Simulation summary

Calculations on a neutral vacant tungsten site (Va_{W}) in wolframite-type MgWO4 (W-rich limit) with DFT-r2SCAN yield a formation energy of 14.2 eV. With DFT-r2SCAN, we obtain for a neutral vacant nitrogen site (Va_{N}) in Zr2SiN (P6_3/mmc) (N-rich limit) a formation energy of 4.0 eV. With DFT-r2SCAN, we obtain for a neutral vacant oxygen site (Va_{O}) in In2IrO6 (P321) (O-rich limit) a formation energy of 2.6 eV. With DFT-r2SCAN, we obtain for a neutral vacant titanium site (Va_{Ti}) in TiIr3Al2 (P-3m1) (Ti-rich limit) a formation energy of 1.6 eV.